Simulation summary

Task: estimate the DFT-r2SCAN result for monoclinic LaY2Pd4Ga2 in C2/m, monoclinic (remark: metallic, and in good metals electrons carry most of the heat).
Answer: bulk over shear modulus 3.65, longitudinal sound speed 4.11 km/s, transverse sound speed 1.84 km/s, mean sound speed 2.07 km/s, Debye temperature 224 K and minimum lattice thermal conductivity 0.57 W/(m K)

Q: What does DFT-r2SCAN give for trigonal ZrPd3In2 in P-3m1, trigonal (remark: metallic, and in good metals electrons carry most of the heat)?
A: The bulk over shear modulus is 4.17, the longitudinal sound speed is 4.35 km/s, the transverse sound speed is 1.85 km/s, the mean sound speed is 2.10 km/s, the Debye temperature is 239 K and the minimum lattice thermal conductivity is 0.66 W/(m K).

Task: estimate the DFT-r2SCAN result for orthorhombic NdCr2B6 in Immm, orthorhombic (remark: metallic, and in good metals electrons carry most of the heat).
Answer: bulk over shear modulus 1.08, longitudinal sound speed 8.63 km/s, transverse sound speed 5.55 km/s, mean sound speed 6.09 km/s, Debye temperature 856 K and minimum lattice thermal conductivity 2.4 W/(m K)

Q: What does DFT-r2SCAN give for tetragonal Ca2Pt3Ga4Sn in P-4m2, tetragonal (remark: metallic, and in good metals electrons carry most of the heat)?
A: The bulk over shear modulus is 4.20, the longitudinal sound speed is 3.80 km/s, the transverse sound speed is 1.62 km/s, the mean sound speed is 1.83 km/s, the Debye temperature is 202 K and the minimum lattice thermal conductivity is 0.54 W/(m K).